DFT results

GaN, defect pair of P at the N position and interstitial F, in the q = -1 charge state by r2SCAN (remark: such values missed their lab check, which had only other elements) -> initial-state Ga 2p binding-energy shift from the perfect crystal (one atom 1.8 Å from the defect's centre) -0.52 eV, initial-state Ga 2p binding-energy shift from the perfect crystal (mean over 2 atoms 2.2 Å from the defect's centre) -0.34 eV, initial-state Ga 2p binding-energy shift from the perfect crystal (mean over 2 atoms 2.8 Å from the defect's centre) -0.59 eV, initial-state Ga 2p binding-energy shift from the perfect crystal (one atom 3.0 Å from the defect's centre) -0.31 eV, initial-state Ga 2p binding-energy shift from the perfect crystal (one atom 3.3 Å from the defect's centre) -0.30 eV, initial-state Ga 2p binding-energy shift from the perfect crystal (one atom 3.9 Å from the defect's centre) -0.16 eV